Simulation summary

1. amorphous 2:1:3 indium-gallium-zinc oxide, Zn atom (bonded to 4 O; 3.73 Å from the defect) at an O vacancy holding one H (charge +1; as H on metal; the missing O was bonded to 2 In, 1 Ga and 1 Zn; nearest metals Ga at 1.7 Å, In at 2.2 Å, In at 2.5 Å, Zn at 2.5 Å and Ga at 3.2 Å): HSE06 on r²SCAN geometries (remark: such values missed their lab check; a learned potential made the glass) ⁶⁷Zn NQCC (C_Q) 21.5 MHz
2. SnSSe on ZrSe2 with the Se plane at the interface (Se-Sn-S upward), AbC AbC stacking, stacking listed bottom to top, anions in uppercase, layers strained to a common in-plane lattice constant: LDA (remark: not checked against measurements; rough, as the gap is nearly or fully closed) VBM energy with the top-side vacuum level set to zero -5.964 eV, E_C − E_vac,top -5.837 eV
3. wurtzite GaN [P63mc, #186], pair made of N-site As and Ga-site B, charge +1, spin 1/2, about Cs symmetry, nucleus: Ga with 4 N at 1.95 to 2.10 Å, 3.12 Å from the atom with the most spin: HSE06 (remark: the isotropic part lacks core polarization) A_iso(⁶⁹Ga) -20.1 MHz, ⁶⁹Ga anisotropic hyperfine parameter b (A∥ = a + 2b) 1.62 MHz
4. amorphous oxide of In and Zn in the atomic ratio 1:3, O atom (bonded to 1 In and 3 Zn; 3.35 Å from the defect) at interstitial H (charge -1; as a hydroxyl; nearest metals Zn at 2.4 Å, Zn at 2.4 Å, Zn at 2.7 Å, Zn at 2.8 Å and Zn at 2.9 Å): r2SCAN (remark: such values missed their lab check; a learned potential made the glass; it may ionize in a larger cell; metals trap two of the electrons, and in HSE06 such forms are almost never as stable as charge +1; includes a lasting rearrangement of the glass) C_Q (e²qQ/h) of ¹⁷O 1.69 MHz, EFG asymmetry parameter η 0.74
5. amorphous In-Ga oxide (In:Ga = 1:1), O atom (neighbours Ga at 1.84 Å (which has 4 O), Ga at 1.85 Å (4 O), In at 2.20 Å (6 O)), defect-free, quenched sample 6, 1 eV broadening, energy scale calibrated to ZnO's measured peak: r²SCAN with a full core hole (remark: not checked against measurements; a learned potential made the glass) maximum cross-section σ_max of the 1st of 4 O K-edge absorption peaks 1.00 Mb, σ_peak (O K-edge, 2nd of 4 peaks) 0.95 Mb, O K-edge XANES intensity at the top of peak 3 of 4 (as a cross section) 1.04 Mb, oxygen K-edge X-ray absorption cross section at peak 4 of 4 0.38 Mb
6. β-Si3N4 [P63/m], P on Si's site, charge -3, P relaxed off the site, like an interstitial beside a vacancy: r²SCAN + T-matrix (remark: not checked against measurements; the defect's scattering is probably a little low; a charged defect's resonance can depend on the cell's size; this method makes the pure crystal's conductivity far too high) minimum resonant phonon-scattering frequency, sharp or broad, from the phase shifts δ(ω) 4.8 THz
7. reaction Ir(C2H4)2(acac)* → Ir(C2H4)(acac)* + C2H4* on Ir(111) precovered with 5.0 C2H5 per nm², 1.61 nm² cell, acac: acetylacetonate: r²SCAN+rVV10//rev-vdW-DF2 (remark: the same calculation in rev-vdW-DF2 missed its lab check on clean surfaces' barriers; DFT didn't follow the whole path; it binds differently on the clean surface; the clean surface's value is doubtful) change in transition-state energy from the clean surface, with both energies relative to the gas 3.55 eV
8. reaction Mo(N(CH3)2)4* + H* → Mo(N(CH3)2)3* + HN(CH3)2* on Si-terminated tetragonal MoSi2(112) precovered with 4.8 H per nm², slab cell with a surface area of 1.65 nm²: harmonic transition-state theory on optB88-vdW//rev-vdW-DF2 (remark: the same calculation in rev-vdW-DF2 missed its lab check on clean surfaces' barriers; the barrier may be too low, as DFT didn't follow the whole path; DFT didn't follow the whole path; may be too fast, as any rise to the separated fragments isn't counted) log₁₀(k_1/s⁻¹), forward step, per site with θ = 1 for each adsorbed reactant, T = 200 °C -2.8, log₁₀(k_1/s⁻¹), forward step, per site with θ = 1 for each adsorbed reactant, T = 300 °C 0.0, log₁₀(k_1/s⁻¹), forward step, per site with θ = 1 for each adsorbed reactant, T = 400 °C 1.9
9. alpha-Ge, pair made of a substitutional C atom and a substitutional S atom, energetically preferred configuration in each charge state: DD-r²SCAN defect relaxation volume in charge state +1 at E_F = E_VBM -16.1 Å³, trace of the relaxation volume tensor for q = +1, E_F at the CBM -8.4 Å³, gradient of formation energy against tensile biaxial strain, (001) plane, charge +1, p-type limit (E_F at VBM) 97 meV/%, lowest slope of formation energy vs. tensile strain among defect orientations, uniaxial stress along [110], charge +1, Fermi level at the valence band maximum -16 meV/%, formation energy change per unit tensile strain under [110] uniaxial stress, highest value over orientations, q = +1, E_F at the valence band maximum 110 meV/%
10. SiO2 (amorphous, free surface OH: 1.4 nm⁻²), etch step (*O)2Si(OH)2 + H2O(g) → (*O)Si(OH)3 + *OH (H2O breaking the Si-O back bond, with a neighbouring group of the surface as the proton's relay; once the site has reacted with 1 H2O), at the Si atom initially coordinated to four O atoms at 1.61, 1.63, 1.63 and 1.64 Å, breaking the 1.63 Å bond, 1.45 nm² supercell: rev-vdW-DF2//r²SCAN+rVV10 (remark: r2SCAN+rVV10 missed its lab check on barriers; a higher saddle may lie on the way; one patch of a glass that a learned potential made; one site of one small amorphous model; other bonds change too; the saddle covers only a later part of the step; the saddle covers only part of the step; the surface is metastable, as it has a lower form) activation energy E_a of the reverse reaction from an intermediate 1.08 eV
11. reaction cyclo[C(CH3)(NCH3)N(CH3)SiH]* → SiHN(C(CH3)(NCH3))(CH3)* on Ni/Si-terminated NiSi(010) (axes b < a < c): rev-vdW-DF2 (remark: this method missed its lab check) activation energy from the adsorbed reactant 0.11 eV
12. HfO2 (polar orthorhombic Pca2₁) doped with Tb on 18.8% of the cation sublattice and charge-balanced by vacancies on 4.69% of O sites, zero external stress, one Hf26Tb6O61 SQS supercell, one domain, index 1 for the long axis and 3 for the polar axis, pointing along P relative to fluorite: r2SCAN (remark: not checked against measurements; the polar phase is strongly distorted) 33 component of the piezoelectric stress tensor e -0.76 C m⁻², 31 component of the piezoelectric stress tensor e -0.19 C m⁻², 32 component of the piezoelectric stress tensor e -0.76 C m⁻², 15 component of the piezoelectric stress tensor e 0.20 C m⁻², 24 component of the piezoelectric stress tensor e 0.44 C m⁻²
13. substitutional Pt on the Zr site in amorphous Ru50Zr50, averaged over sites: PBEsol on r²SCAN geometries (remark: not checked against measurements; a learned potential made the glass; only 1 site gave a value) energy of substitution with Pt and Zr chemical potentials taken from the bulk elements 0.55 eV
14. gaseous Co(CO)(NO)(PF3), name: carbonyl(nitrosyl)(trifluorophosphine)cobalt: G0W0@ωB97X-D3(BJ)//ωB97X-D3(BJ) (remark: not checked against measurements; spin-contaminated) binding energy of occupied level 25, counted from the highest, with levels of like energy grouped 22.8 eV, binding energy of occupied level 26, counted from the highest, with levels of like energy grouped 35.1 eV, binding energy of occupied level 27, counted from the highest, with levels of like energy grouped 35.7 eV, binding energy of occupied level 28, counted from the highest, with levels of like energy grouped 38.6 eV, binding energy of occupied level 29, counted from the highest, with levels of like energy grouped 40.1 eV
15. amorphous HfO2 surface at a coverage of 6.7 OH per nm², N atom (in C6H19AlN3; bonded to 2 C and Al, and to Hf of the surface) of reacted Al(NMe2)3 (turned into C6H19AlN3 (with H from the slab, on Hf and O)), θ = 0.84 nm⁻²: HSE06 ΔSCF on r²SCAN+rVV10 geometries (remark: not checked against measurements; one small patch, and a learned potential made the glass; other products may be lower) N 1s XPS chemical shift from N bound to 2 C and one Al in gas-phase Al[N(CH3)2]3 0.25 eV
16. pyridine adsorbed on hydroxylated α-Al2O3(1-102), with 4.1 terminal OH and 4.1 bridging OH per nm², coverage 0.82 per nm², intact: HSE06-D3//r²SCAN+rVV10 (remark: not checked against measurements) electronic adsorption energy ΔE_ads, exothermic negative -1.66 eV
17. amorphous 2:1:1 indium-gallium-zinc oxide, O atom (bonded to 4 In; 4.00 Å from the defect) at an O vacancy holding one H (charge +1; as H on metal; the missing O was bonded to 1 In, 2 Ga and 1 Zn; nearest metals Ga at 1.8 Å, Zn at 1.8 Å, In at 2.2 Å, Ga at 2.9 Å and In at 3.7 Å): LAK on r²SCAN geometries (remark: such values missed their lab check; a learned potential made the glass) C_Q (e²qQ/h) of ¹⁷O -1.97 MHz
18. pristine (10-10) face of AlN, ordered monolayer of the thiol C11H24S (R-SH → RS* + H*, R = undecyl, H* on a surface anion), 3.24 molecules/nm², 1 per cell: rev-vdW-DF2 (remark: not checked against measurements) per-molecule reaction energy ΔE_r (from the uncoated surface and gaseous reactant, ΔE_r < 0 favorable) -3.87 eV, grafting energy per unit area from the vapour onto the ungrafted surface (negative = favourable) -12.5 eV/nm²
19. alpha-Ga2O3 [R-3c], interstitial Ar: r²SCAN with HSE06 band edges (remark: the carriers may be the host's own; a lower state may be missing; an unsure finite-size correction; the host's gap may be too narrow; the carriers probably lie mostly on the host's atoms) (3+/2+) charge transition level above the VBM 1.26 eV, (3+/2+) charge transition level below the CBM 3.38 eV
20. PtSSe on SnS2 with the S plane at the interface (S-Pt-Se upward), AbC AbC stacking, stacking listed bottom to top, anions in uppercase, layers strained to a common in-plane lattice constant: optB86b-vdW (remark: not checked against measurements; sensitive to the choice of valence shells) interlayer distance between facing atomic planes 2.729 Å
21. Si on Ga's site near the interface of SiO2 on the polar faces of GaN, 3.3 Å into the GaN from interface 1, the Ga face, (0001), of GaN against SiO2, at a site bonded to 4 N: HSE06 (remark: one site in one model; this method missed its lab check) (+1/0) charge transition level above the VBM of GaN 2.94 eV, conduction band minimum of GaN minus the (+1/0) charge transition level 0.27 eV, thermodynamic transition level ε(+1/0) relative to the valence band maximum of amorphous SiO2 3.97 eV, conduction band minimum of amorphous SiO2 minus the (+1/0) charge transition level 3.50 eV
22. wurtzite CdSe, Cd-site Mn, growth conditions chosen to minimise the dopant's formation energy, chemical potentials of -0.54 eV (Mn) and 0 eV (Cd) referenced to the elements: r²SCAN+rVV10 with HSE06 band edges (remark: not checked against measurements) E_f(q = 0, E_F = E_VBM) 0.11 eV, formation energy (E_F = E_g/2) 0.11 eV
23. the reaction Ru(tmm)(CO)3(g) + 4 H2O(g) → Ru(s) + 7 CO(g) + 7 H2(g), tmm: trimethylenemethane: r²SCAN+rVV10//rev-vdW-DF2 (remark: this method missed its lab check, putting depositions too far uphill) electronic energy of reaction 9.95 eV, Gibbs free energy change at 200 °C for gaseous reactants and products each at 1 bar 2.56 eV, Gibbs free energy change at 300 °C for gaseous reactants and products each at 1 bar 1.35 eV, Gibbs free energy change at 400 °C for gaseous reactants and products each at 1 bar 0.14 eV
24. pristine molybdenum (110) substrate, Co atom (bonded to H and 4 C, and to 3 Mo of the surface) of intact adsorbed dicobalt hexacarbonyl tert-butylacetylene, θ = 0.65 nm⁻²: PBEsol ΔSCF on r²SCAN+rVV10 geometries (remark: its lab check passed, but had no case like this; partly dissociated, with a bond stretched by over 18%; its calibration, in a metal, may not carry over; less sure for a transition metal in a compound) Co 2p3/2 binding energy (referenced to the Fermi level, calibrated to one measured line) 779.31 eV